{"formula": "LuScTa2O8", "sg": "C2, monoclinic", "case": "neutral lutetium self-interstitial (Lu_i), supercell size: 24 atoms", "xc": "PBEsol", "calculated maximum bandgap in the neighbourhood of the Fermi energy [eV]": 2.628, "calculated energy of the lowest unoccupied state relative to the highest occupied state [eV]": 0.000}